Relaxed structures from a DFT study of Y at the coincidence interface of Mo(110) with Al-terminated α-Al2O3(0001)

They can include metastable forms and reference structures, such as a clean host or a free molecule. Learned potentials proposed many of the starting structures, and made any amorphous part.

A periodic cell (Al32Mo69O48Y), relaxed in r2SCAN with the first 27 atoms held:
150
Lattice="6.3667 5.1451 0 -5.4572 7.7176 0 0.1768 0.0924 24.0714" pbc="T T T"
O 5.239 6.445 20.442
O 1.099 3.025 20.467
O 3.167 4.872 20.519
O 0.704 5.77 20.513
O -1.648 6.896 20.548
O 0.429 8.667 20.546
O -2.083 9.647 20.523
O 0.149 11.355 20.457
O -1.373 4.248 20.568
O 2.981 7.551 20.59
O -4.165 8.044 20.561
O 2.474 10.257 20.609
Al -0.515 2.808 21.089
Al 4.003 3.462 21.083
Al -3.272 6.664 21.111
Al 1.34 7.282 21.09
Mo -1.256 5.036 23.339
Mo 3.264 7.663 23.337
Mo 2.335 2.534 23.378
Mo 1.412 5.126 23.393
Mo -4.881 7.73 23.399
Mo 2.358 10.253 23.37
Mo 4.191 5.142 23.454
Mo -2.11 7.685 23.47
Mo -0.348 10.283 23.501
Mo 0.545 7.733 23.584
Mo -0.367 2.527 23.663
Mo 1.322 1.167 1.507
Mo -2.36 3.773 1.488
Mo 0.407 3.784 1.535
Mo 3.098 3.755 1.477
Mo -3.233 6.329 1.471
Mo -0.526 6.318 1.522
Mo 2.213 6.341 1.495
Mo -1.444 8.929 1.538
Mo 1.332 8.906 1.528
Mo 0.409 11.473 1.483
Mo 4.907 6.304 1.563
Mo -0.505 2.491 3.733
Mo -1.42 5.053 3.731
Mo 1.315 5.058 3.729
Mo 4.048 5.052 3.727
Mo -5.041 7.632 3.739
Mo -2.321 7.63 3.744
Mo 0.402 7.63 3.741
Mo 3.13 7.635 3.749
Mo -0.502 10.209 3.729
Mo 2.224 10.208 3.735
Mo 2.227 2.493 3.75
Mo 1.322 1.212 5.941
Mo -3.21 6.361 5.948
Mo 2.254 6.362 5.946
Mo -2.304 3.798 5.953
Mo 0.419 3.791 5.967
Mo 3.149 3.791 5.952
Mo -0.472 6.37 5.96
Mo 4.966 6.361 5.957
Mo -1.403 8.939 5.963
Mo 1.328 8.939 5.966
Mo 0.422 11.502 5.963
Mo -0.467 2.523 8.139
Mo -5.029 7.635 8.143
Mo 2.282 2.524 8.175
Mo -1.398 5.106 8.165
Mo 1.351 5.098 8.197
Mo 4.075 5.087 8.178
Mo -2.297 7.677 8.153
Mo 0.449 7.676 8.152
Mo 3.152 7.662 8.178
Mo -0.462 10.232 8.206
Mo 2.25 10.235 8.188
Mo 1.267 1.195 10.3
Mo -2.26 3.868 10.308
Mo 0.534 3.925 10.336
Mo 4.915 6.243 10.271
Mo 2.31 6.405 10.367
Mo -3.166 6.46 10.422
Mo -0.414 6.536 10.354
Mo -1.354 9.004 10.428
Mo 0.477 11.487 10.41
Mo 3.173 3.736 10.481
Mo 1.424 8.986 10.475
Mo 2.294 1.976 12.334
Y -0.641 2.647 12.448
Mo -1.234 5.475 12.389
Mo 2.601 10.387 12.449
Al 2.815 7.681 12.92
Al 1.656 4.633 13.166
Al 6.113 5.051 13.236
Al -0.922 8.478 13.297
O -0.027 4.332 13.947
O 2.243 6.18 13.897
O 0.445 1.544 14.006
O 2.445 3.25 14.041
O -0.269 6.961 13.973
O -2.635 8.355 13.986
O 1.812 8.763 13.969
O 1.664 11.525 13.973
O 4.585 4.988 14.067
O -2.326 5.54 14.094
O 4.287 7.605 14.051
O -0.422 9.958 14.094
Al 4.056 3.492 14.936
Al -3.24 6.813 14.981
Al 1.222 7.317 15.006
Al -0.595 2.843 15.117
Al 1.915 1.781 15.319
Al -0.878 5.611 15.332
Al 3.754 6.193 15.265
Al 1.011 10.069 15.262
O 3.169 4.673 16.145
O -4.097 7.923 16.15
O 0.876 3.035 16.206
O -1.386 4.053 16.2
O 0.719 5.917 16.151
O 5.276 6.603 16.22
O -1.839 6.918 16.228
O 2.699 7.494 16.198
O 0.451 8.505 16.193
O -1.998 9.834 16.21
O 2.552 10.464 16.191
O 0.013 11.379 16.209
Al 1.605 4.57 17.062
Al 6.145 5.198 17.061
Al -1.141 8.446 17.094
Al 3.384 9.06 17.062
Al 4.09 3.46 17.557
Al -3.195 6.668 17.596
Al 1.348 7.335 17.596
Al -0.458 2.824 17.653
O 4.753 5.01 18.334
O 0.408 1.409 18.351
O 2.473 3.37 18.358
O 0.209 4.382 18.358
O -2.35 5.289 18.409
O 2.211 5.943 18.368
O -0.266 7.204 18.392
O 4.279 7.878 18.394
O -2.531 8.219 18.381
O 2.029 8.866 18.394
O -0.528 9.768 18.373
O 1.567 11.707 18.387
Al 1.91 1.758 19.4
Al -0.797 5.641 19.418
Al 3.757 6.277 19.387
Al 0.997 10.108 19.416
Al 1.65 4.522 19.633
Al 6.165 5.147 19.639
Al -1.105 8.383 19.679
Al 3.47 9.049 19.684

A slab (Al32Mo69O48Y), relaxed in r2SCAN with the first 27 atoms held:
150
Lattice="6.3667 5.1451 0 -5.4572 7.7176 0 0 0 35.6" pbc="T T F"
O 1.099 3.025 13.116
O 5.239 6.445 13.091
O 0.149 11.355 13.106
O -1.373 4.248 13.217
O 3.167 4.872 13.168
O 0.704 5.77 13.162
O -1.648 6.896 13.197
O 2.981 7.551 13.239
O -4.165 8.044 13.21
O 0.429 8.667 13.195
O -2.083 9.647 13.171
O 2.474 10.257 13.258
Al -0.515 2.808 13.738
Al 4.003 3.462 13.732
Al 1.34 7.282 13.739
Al -3.272 6.664 13.76
Mo 2.335 2.534 16.026
Mo -1.256 5.036 15.988
Mo 1.412 5.126 16.042
Mo -4.881 7.73 16.048
Mo 3.264 7.663 15.986
Mo 2.358 10.253 16.019
Mo 4.191 5.142 16.103
Mo -2.11 7.685 16.119
Mo 0.545 7.733 16.233
Mo -0.348 10.283 16.15
Mo -0.367 2.527 16.312
Al 1.684 4.624 6.509
Al 6.235 5.263 6.5
Al -1.047 8.481 6.503
Al 3.499 9.127 6.513
O 2.569 3.195 6.646
O 0.497 1.674 6.663
O 0.028 4.401 6.686
O 4.578 5.042 6.675
O -2.232 5.534 6.676
O 2.314 6.181 6.669
O -0.164 7.057 6.665
O 4.385 7.702 6.652
O -2.702 8.254 6.683
O 1.844 8.899 6.693
O -0.41 10.032 6.669
O 1.659 11.553 6.659
Al 4.071 3.538 7.547
Al -0.478 2.894 7.552
Al -3.207 6.753 7.562
Al 1.34 7.395 7.565
Al 1.954 1.799 7.813
Al -0.776 5.657 7.825
Al 3.773 6.303 7.813
Al 1.044 10.157 7.825
O 0.932 3.06 8.834
O -1.36 4.055 8.811
O 3.188 4.697 8.788
O 0.764 5.971 8.831
O 5.309 6.617 8.82
O -4.087 7.906 8.801
O 0.462 8.55 8.822
O -1.965 9.823 8.825
O 2.583 10.464 8.842
O 0.022 11.415 8.838
O -1.8 6.913 8.855
O 2.75 7.563 8.852
Al 1.613 4.587 9.694
Al 6.155 5.235 9.693
Al -1.126 8.442 9.714
Al 3.429 9.084 9.72
Al -0.458 2.836 10.156
Al 4.092 3.468 10.152
Al -3.196 6.685 10.169
Al 1.35 7.337 10.167
O 0.399 1.43 10.992
O 2.493 3.373 11.015
O 0.218 4.382 11.002
O 4.761 5.015 10.981
O 2.218 5.961 11.027
O -0.249 7.217 11.049
O 4.309 7.889 11.042
O -2.524 8.224 11.027
O -0.529 9.782 11.023
O 1.581 11.708 11.044
O -2.349 5.306 11.06
O 2.038 8.868 11.052
Al 1.915 1.78 11.989
Al -0.788 5.644 12.014
Al 3.771 6.29 11.987
Al 1.005 10.122 12.014
Al 1.652 4.528 12.254
Al 6.171 5.154 12.259
Al -1.101 8.386 12.297
Al 3.473 9.05 12.307
Mo 1.485 1.244 18.24
Mo -2.204 3.845 18.223
Mo 3.26 3.832 18.206
Mo -3.074 6.403 18.202
Mo 2.371 6.41 18.224
Mo 0.568 11.552 18.217
Mo 0.562 3.857 18.266
Mo -0.366 6.393 18.252
Mo 5.071 6.385 18.287
Mo -1.283 9.001 18.267
Mo 1.489 8.981 18.256
Mo 2.368 2.547 20.483
Mo -0.357 2.55 20.477
Mo -1.274 5.124 20.473
Mo 1.46 5.119 20.473
Mo 4.186 5.117 20.476
Mo -4.899 7.69 20.48
Mo -2.179 7.689 20.48
Mo 0.554 7.694 20.48
Mo 3.278 7.702 20.486
Mo -0.363 10.268 20.468
Mo 2.37 10.273 20.476
Mo 1.456 1.258 22.707
Mo -2.177 3.829 22.701
Mo 0.551 3.839 22.707
Mo 3.286 3.841 22.703
Mo -3.084 6.407 22.711
Mo -0.365 6.409 22.701
Mo 2.365 6.412 22.707
Mo 5.094 6.402 22.705
Mo -1.272 8.988 22.712
Mo 1.452 8.987 22.718
Mo 0.56 11.55 22.708
Mo 2.37 2.545 24.935
Mo -0.359 2.551 24.937
Mo -1.27 5.12 24.933
Mo 1.478 5.146 24.932
Mo 4.189 5.122 24.911
Mo -4.929 7.679 24.929
Mo 0.545 7.704 24.922
Mo 3.28 7.672 24.942
Mo -0.383 10.277 24.942
Mo 2.386 10.271 24.925
Mo -2.182 7.694 24.959
Mo 1.401 8.928 27.033
Mo 3.261 3.83 27.143
Mo -0.371 6.39 27.13
Mo 2.378 6.43 27.095
Mo 5.128 6.436 27.127
Mo 0.59 11.545 27.09
Mo 1.489 1.238 27.189
Mo 0.587 3.843 27.156
Mo -2.196 3.876 27.222
Mo -3.119 6.406 27.184
Mo -1.294 8.963 27.171
Mo 2.271 2.55 29.045
Mo -0.307 2.627 29.085
Mo -1.152 5.073 29.071
Y 2.217 9.884 29.488

A slab (Al32Mo69O48Y), relaxed in r2SCAN with the first 27 atoms held:
150
Lattice="6.3667 5.1451 0 -5.4572 7.7176 0 0 0 35.6" pbc="T T F"
O 1.099 3.025 13.116
O 5.239 6.445 13.091
O 0.149 11.355 13.106
O -1.373 4.248 13.217
O 3.167 4.872 13.168
O 0.704 5.77 13.162
O -1.648 6.896 13.197
O 2.981 7.551 13.239
O -4.165 8.044 13.21
O 0.429 8.667 13.195
O -2.083 9.647 13.171
O 2.474 10.257 13.258
Al -0.515 2.808 13.738
Al 4.003 3.462 13.732
Al 1.34 7.282 13.739
Al -3.272 6.664 13.76
Mo 2.335 2.534 16.026
Mo -1.256 5.036 15.988
Mo 1.412 5.126 16.042
Mo -4.881 7.73 16.048
Mo 3.264 7.663 15.986
Mo 2.358 10.253 16.019
Mo 4.191 5.142 16.103
Mo -2.11 7.685 16.119
Mo 0.545 7.733 16.233
Mo -0.348 10.283 16.15
Mo -0.367 2.527 16.312
Al 1.684 4.624 6.51
Al 6.235 5.263 6.5
Al -1.048 8.481 6.503
Al 3.499 9.127 6.513
O 2.569 3.195 6.646
O 0.497 1.674 6.664
O 0.028 4.401 6.686
O 4.578 5.042 6.675
O -2.232 5.535 6.676
O 2.314 6.181 6.669
O -0.164 7.057 6.665
O 4.385 7.702 6.652
O -2.702 8.254 6.683
O 1.844 8.899 6.693
O -0.41 10.032 6.669
O 1.659 11.553 6.659
Al 4.071 3.538 7.547
Al -0.478 2.894 7.553
Al -3.207 6.753 7.562
Al 1.34 7.395 7.565
Al 1.954 1.799 7.813
Al -0.776 5.657 7.825
Al 3.773 6.303 7.813
Al 1.044 10.157 7.826
O 0.932 3.06 8.834
O -1.36 4.055 8.811
O 3.188 4.698 8.788
O 0.764 5.971 8.831
O 5.309 6.617 8.82
O -4.087 7.906 8.801
O 0.462 8.55 8.822
O -1.965 9.823 8.825
O 2.583 10.464 8.842
O 0.022 11.415 8.839
O -1.8 6.913 8.855
O 2.75 7.563 8.852
Al 1.613 4.587 9.694
Al 6.155 5.235 9.693
Al -1.126 8.442 9.714
Al 3.43 9.084 9.72
Al -0.458 2.836 10.157
Al 4.092 3.468 10.152
Al -3.196 6.685 10.169
Al 1.35 7.338 10.168
O 0.399 1.43 10.992
O 2.493 3.373 11.015
O 0.218 4.382 11.002
O 4.761 5.015 10.982
O 2.218 5.961 11.027
O -0.249 7.217 11.05
O 4.309 7.889 11.043
O -2.524 8.224 11.027
O -0.529 9.782 11.023
O 1.581 11.708 11.044
O -2.349 5.306 11.06
O 2.038 8.868 11.052
Al 1.915 1.78 11.989
Al -0.787 5.644 12.014
Al 3.771 6.29 11.987
Al 1.005 10.123 12.015
Al 1.652 4.528 12.254
Al 6.171 5.154 12.259
Al -1.102 8.386 12.297
Al 3.473 9.05 12.307
Mo 1.485 1.241 18.243
Mo -2.201 3.845 18.227
Mo 3.261 3.831 18.206
Mo -3.074 6.401 18.199
Mo 2.374 6.41 18.224
Mo 0.569 11.546 18.219
Mo 0.565 3.855 18.265
Mo -0.364 6.393 18.251
Mo 5.073 6.381 18.286
Mo -1.285 9 18.265
Mo 1.491 8.979 18.257
Mo -0.356 2.548 20.477
Mo 2.371 2.545 20.485
Mo -1.274 5.117 20.47
Mo 1.464 5.117 20.475
Mo 4.191 5.114 20.474
Mo -4.897 7.69 20.481
Mo -2.175 7.686 20.485
Mo 0.554 7.69 20.476
Mo 3.283 7.695 20.483
Mo -0.358 10.269 20.463
Mo 2.371 10.266 20.481
Mo 1.451 1.259 22.703
Mo -2.168 3.829 22.711
Mo 0.554 3.83 22.707
Mo 3.293 3.835 22.704
Mo -3.08 6.408 22.698
Mo -0.352 6.405 22.702
Mo 2.369 6.4 22.699
Mo 5.095 6.399 22.716
Mo -1.277 8.982 22.713
Mo 1.461 8.985 22.706
Mo 0.564 11.547 22.714
Mo -0.354 2.546 24.945
Mo -1.272 5.111 24.905
Mo 1.504 5.135 24.922
Mo 4.193 5.116 24.917
Mo -4.904 7.668 24.937
Mo -2.183 7.719 24.917
Mo 0.55 7.696 24.893
Mo 2.389 10.257 24.941
Mo 2.364 2.551 24.953
Mo 3.281 7.678 24.96
Mo -0.369 10.283 24.959
Mo -0.32 6.48 26.965
Mo 2.407 6.436 27.097
Mo 5.146 6.371 27.111
Mo 1.408 8.995 27.102
Mo 0.565 11.544 27.126
Mo 1.5 1.237 27.197
Mo 3.24 3.816 27.163
Mo 0.534 3.882 27.183
Mo -3.056 6.382 27.194
Mo -1.279 8.975 27.169
Mo -2.189 3.836 27.305
Mo 2.623 9.96 28.97
Mo 2.228 2.539 29.075
Mo -0.289 2.606 29.05
Y -0.756 5.619 29.509

A slab (Al32Mo70O48Y), relaxed in r2SCAN with the first 27 atoms held:
151
Lattice="6.3667 5.1451 0 -5.4572 7.7176 0 0 0 35.6" pbc="T T F"
O 1.099 3.025 13.116
O 5.239 6.445 13.091
O 0.149 11.355 13.106
O -1.373 4.248 13.217
O 3.167 4.872 13.168
O 0.704 5.77 13.162
O -1.648 6.896 13.197
O 2.981 7.551 13.239
O -4.165 8.044 13.21
O 0.429 8.667 13.195
O -2.083 9.647 13.171
O 2.474 10.257 13.258
Al -0.515 2.808 13.738
Al 4.003 3.462 13.732
Al 1.34 7.282 13.739
Al -3.272 6.664 13.76
Mo 2.335 2.534 16.026
Mo -1.256 5.036 15.988
Mo 1.412 5.126 16.042
Mo -4.881 7.73 16.048
Mo 3.264 7.663 15.986
Mo 2.358 10.253 16.019
Mo 4.191 5.142 16.103
Mo -2.11 7.685 16.119
Mo 0.545 7.733 16.233
Mo -0.348 10.283 16.15
Mo -0.367 2.527 16.312
Al 1.685 4.624 6.51
Al 6.235 5.263 6.5
Al -1.048 8.481 6.503
Al 3.499 9.127 6.514
O 2.569 3.195 6.646
O 0.497 1.675 6.664
O 0.028 4.401 6.686
O 4.578 5.042 6.675
O -2.232 5.535 6.676
O 2.314 6.181 6.669
O -0.164 7.057 6.665
O 4.385 7.702 6.652
O -2.702 8.254 6.683
O 1.844 8.899 6.693
O -0.41 10.033 6.669
O 1.659 11.553 6.659
Al 4.071 3.538 7.548
Al -0.478 2.894 7.553
Al -3.207 6.753 7.563
Al 1.34 7.395 7.566
Al 1.954 1.799 7.814
Al -0.776 5.657 7.825
Al 3.773 6.303 7.813
Al 1.044 10.157 7.826
O 0.932 3.06 8.835
O -1.36 4.055 8.811
O 3.187 4.698 8.788
O 0.764 5.972 8.831
O 5.309 6.617 8.82
O -4.088 7.907 8.801
O 0.462 8.551 8.822
O -1.965 9.823 8.826
O 2.582 10.464 8.842
O 0.022 11.415 8.839
O -1.801 6.913 8.855
O 2.75 7.563 8.852
Al 1.613 4.588 9.694
Al 6.155 5.235 9.693
Al -1.127 8.442 9.715
Al 3.43 9.085 9.72
Al -0.458 2.836 10.157
Al 4.092 3.468 10.153
Al -3.196 6.685 10.169
Al 1.35 7.338 10.168
O 0.399 1.43 10.992
O 2.493 3.373 11.015
O 0.218 4.382 11.002
O 4.761 5.015 10.982
O 2.218 5.961 11.027
O -0.249 7.217 11.05
O 4.309 7.89 11.043
O -2.524 8.224 11.027
O -0.529 9.782 11.023
O 1.581 11.709 11.044
O -2.35 5.307 11.06
O 2.038 8.868 11.052
Al 1.915 1.78 11.989
Al -0.788 5.644 12.014
Al 3.77 6.29 11.987
Al 1.005 10.122 12.015
Al 1.652 4.528 12.254
Al 6.171 5.154 12.259
Al -1.102 8.386 12.297
Al 3.473 9.05 12.307
Mo 1.485 1.246 18.243
Mo -2.202 3.846 18.226
Mo 3.261 3.834 18.205
Mo -3.075 6.404 18.201
Mo 2.371 6.412 18.224
Mo 0.568 11.552 18.218
Mo 0.563 3.857 18.263
Mo -0.366 6.395 18.253
Mo 5.072 6.384 18.287
Mo -1.284 9.002 18.266
Mo 1.491 8.982 18.255
Mo 2.369 2.549 20.483
Mo -0.357 2.55 20.479
Mo -1.275 5.121 20.47
Mo 1.464 5.121 20.476
Mo 4.189 5.12 20.474
Mo -4.898 7.694 20.479
Mo -2.178 7.692 20.483
Mo 0.551 7.692 20.484
Mo 3.277 7.701 20.484
Mo -0.361 10.273 20.468
Mo 2.369 10.274 20.477
Mo 1.455 1.262 22.702
Mo -2.179 3.831 22.7
Mo 0.547 3.841 22.706
Mo 3.291 3.84 22.712
Mo -3.08 6.411 22.703
Mo -0.357 6.415 22.702
Mo 2.369 6.403 22.706
Mo 5.094 6.406 22.706
Mo -1.281 8.987 22.715
Mo 1.454 8.985 22.712
Mo 0.56 11.553 22.714
Mo -0.354 2.546 24.927
Mo 2.36 2.563 24.947
Mo -1.267 5.126 24.925
Mo 1.472 5.147 24.935
Mo 4.193 5.112 24.926
Mo -4.92 7.687 24.918
Mo -2.179 7.711 24.942
Mo 0.547 7.701 24.913
Mo 3.273 7.675 24.946
Mo 2.375 10.264 24.931
Mo -0.363 10.268 24.957
Mo -2.146 3.806 27.128
Mo 3.272 3.852 27.148
Mo -0.393 6.413 27.11
Mo 2.379 6.42 27.076
Mo -1.281 8.979 27.134
Mo 1.451 8.975 27.102
Mo 0.521 11.525 27.137
Mo 1.48 1.254 27.171
Mo 0.588 3.873 27.182
Mo -3.14 6.378 27.2
Mo 5.133 6.413 27.183
Mo 2.23 2.507 29.096
Mo -0.308 2.731 29.144
Mo -1.325 5.156 29.094
Mo 2.558 10.011 29.065
Y -4.926 7.606 29.676
